Calculated properties

AlN:P (wurtzite, 4.17% of anion sites substituted), stress-free, Al48P2N46 cell
functional: DFT (PBEsol)
remark: not checked against measurements
lattice constant a: 3.144 Å
lattice constant c: 5.028 Å